compound	symmetry	system	theory	remark	result
monoclinic ZrO2	P21/c	Y on Zr's site, charge 0, spin 1/2, about C1 symmetry, nucleus: O with 2 Zr at 2.17 to 2.19 Å and 1 Y at 2.37 Å, with the most spin	DFT-HSE06	a lower, rearranged state exists	¹⁷O hyperfine coupling (Axx + Ayy + Azz)/3 -42.9 MHz; anisotropic ¹⁷O hyperfine coupling constant b (A∥ = a + 2b) -121 MHz; ¹⁷O quadrupolar coupling constant CQ -14.8 MHz; quadrupole asymmetry parameter 0.26; atomic spin population (Voronoi partitioning) 0.825 electrons; s-orbital spin population in the atom's PAW sphere 0.011 electrons
monoclinic HfO2	-	Nb–N complex (Nb(Hf)–N(O)), charge +1, spin 1/2, on the O site with 3 Hf at a mean 2.08 Å, about C1 symmetry, nucleus: O with 3 Hf at 2.02 to 2.16 Å, 2.8 Å from the atom with the most spin	PBEsol on HSE06 geometries	this charge is never the stable one	¹⁷O hyperfine coupling (Axx + Ayy + Azz)/3 -7.74 MHz; anisotropic ¹⁷O hyperfine coupling constant b (A∥ = a + 2b) -6.41 MHz; ¹⁷O quadrupolar coupling constant CQ 0.80 MHz; atomic spin population (Voronoi partitioning) 0.040 electrons
alpha-Al2O3	-	Ag at the Al position, charge 0, spin 1, about C3 symmetry, nucleus: O with 3 Al at 1.82 to 1.95 Å and 1 Ag at 2.04 Å, 2.04 Å from the atom with the most spin, mean of 3 alike	r2SCAN on HSE06 geometries	in a test radical the isotropic part was over 25% off the all-electron value	¹⁷O hyperfine coupling (Axx + Ayy + Azz)/3 -32.4 MHz; anisotropic ¹⁷O hyperfine coupling constant b (A∥ = a + 2b) -16.1 MHz
HfZrO4	Pc	Y on Zr's site next to Y on Zr's site, polar orthorhombic phase, Hf and Zr in alternate (001) planes, charge -1, spin 1/2, about C1 symmetry, nucleus: O with 2 Hf at 2.05 to 2.25 Å and 1 Zr at 2.18 Å, 2.38 Å from the atom with the most spin	PBEsol on HSE06 geometries	this charge is never the stable one	¹⁷O hyperfine coupling (Axx + Ayy + Azz)/3 -20.7 MHz; anisotropic ¹⁷O hyperfine coupling constant b (A∥ = a + 2b) -38.7 MHz; ¹⁷O quadrupolar coupling constant CQ -3.51 MHz; atomic spin population (Voronoi partitioning) 0.251 electrons
rutile TiO2	-	Pt at the Ti position, charge +2, spin 1, about C1 symmetry, nucleus: O with 1 Pt at 1.96 Å and 2 Ti at 1.97 to 1.99 Å, 2.52 Å from the atom with the most spin, mean of 2 alike	PBEsol on HSE06 geometries	-	¹⁷O hyperfine coupling (Axx + Ayy + Azz)/3 -1.59 MHz; anisotropic ¹⁷O hyperfine coupling constant b (A∥ = a + 2b) -9.10 MHz; ¹⁷O quadrupolar coupling constant CQ -5.01 MHz; atomic spin population (Voronoi partitioning) 0.110 electrons
Mg1 O1	-	Na–B complex (Na(Mg)–B(Mg)), charge -1, spin 1/2, about Cs symmetry, nucleus: O with 5 Mg at 1.96 to 2.05 Å, 2.76 Å from the atom with the most spin	DFT-HSE06	-	¹⁷O hyperfine coupling (Axx + Ayy + Azz)/3 -39.6 MHz; anisotropic ¹⁷O hyperfine coupling constant b (A∥ = a + 2b) -4.01 MHz; ¹⁷O quadrupolar coupling constant CQ 1.56 MHz; quadrupole asymmetry parameter 0.11; atomic spin population (Voronoi partitioning) 0.037 electrons; s-orbital spin population in the atom's PAW sphere 0.004 electrons
alpha-quartz SiO2	P3221	S–Mg complex (S(O)–Mg(Si)), charge +1, spin 1/2, about C1 symmetry, nucleus: O with 2 Si at 1.62 Å, 2.95 Å from the atom with the most spin	r2SCAN on HSE06 geometries	this charge is never the stable one; in a test radical the isotropic part was over 25% off the all-electron value	¹⁷O hyperfine coupling (Axx + Ayy + Azz)/3 -10.8 MHz; anisotropic ¹⁷O hyperfine coupling constant b (A∥ = a + 2b) -3.07 MHz
hafnon (HfSiO4)	-	Si–F complex (Si(Hf)–F(O)), charge 0, spin 1/2, about C1 symmetry, nucleus: O with 2 Si at 1.66 to 1.70 Å and 1 Hf at 2.30 Å, 1.7 Å from the atom with the most spin	DFT-HSE06	-	¹⁷O hyperfine coupling (Axx + Ayy + Azz)/3 -55.8 MHz; anisotropic ¹⁷O hyperfine coupling constant b (A∥ = a + 2b) -7.30 MHz; ¹⁷O quadrupolar coupling constant CQ -4.99 MHz; quadrupole asymmetry parameter 0.65; atomic spin population (Voronoi partitioning) 0.043 electrons; s-orbital spin population in the atom's PAW sphere 0.006 electrons
O1 Zn1	-	Li–Cu complex (Li(Zn)–Cu(Zn)), charge 0, spin 1, about Cs symmetry, nucleus: O with 1 Cu at 1.90 Å and 3 Zn at 2.02 to 2.04 Å, 1.9 Å from the atom with the most spin, mean of 2 alike	DD-PBE0 on HSE06 geometries	-	¹⁷O hyperfine coupling (Axx + Ayy + Azz)/3 -23.6 MHz; anisotropic ¹⁷O hyperfine coupling constant b (A∥ = a + 2b) -18.4 MHz; ¹⁷O quadrupolar coupling constant CQ -4.56 MHz; atomic spin population (Voronoi partitioning) 0.239 electrons